Simulation summary

SiH4 adsorbed on Si-terminated tetragonal MoSi2(112) precovered with 1.8 C6H6 per nm² (1.65 nm² cell) was studied in optB88-vdW//rev-vdW-DF2 (remark: the same calculation in rev-vdW-DF2 missed its lab check on clean surfaces; the clean surface's cell may differ in width), where its change in adsorption energy relative to the clean surface (positive = weaker binding) equals -0.11 eV.
Within RPBE//rev-vdW-DF2, SiH(CH₃)₃ adsorbed on Mo(110) with an Cl precoverage of 8.0 nm⁻² (1.12 nm² cell) (remark: the same calculation in rev-vdW-DF2 missed its lab check on clean surfaces; an adsorbed state may be short-lived; it may split as it lands) is found to have a change in adsorption energy relative to the clean surface (positive = weaker binding) of -0.18 eV.
Within rev-vdW-DF2, SiH3SiHSiH3 adsorbed on Si-terminated CoSi2(111) precovered with 1.8 PF3 per nm² (1.12 nm² cell) (remark: this method missed its lab check on clean surfaces; an adsorbed state may be short-lived; a bond is so stretched that an adsorbate may be little more than its pieces) is found to have a change in adsorption energy relative to the clean surface (positive = weaker binding) of 0.42 eV.
H₂ adsorbed on a (211) rhodium surface already carrying 2.2 acetylacetonate groups per square nanometer (1.78 nm² cell, acac: acetylacetonate) was studied in optB88-vdW//rev-vdW-DF2 (remark: the same calculation in rev-vdW-DF2 missed its lab check on clean surfaces; it may split as it lands; the clean surface's cell may differ in width), where its change in adsorption energy relative to the clean surface (positive = weaker binding) equals 0.38 eV.
Within r2SCAN+rVV10//rev-vdW-DF2, further O atom added to Ru(101̄5) with an existing O coverage of 8.9 atoms nm⁻² (1.69 nm² cell) (remark: the same calculation in rev-vdW-DF2 missed its lab check on clean surfaces; the layer rearranges into a lower form than its reference; the search may have missed a lower arrangement of the layer; the clean surface's cell may differ in width) is found to have a change in adsorption energy relative to the clean surface (positive = weaker binding) of 1.10 eV.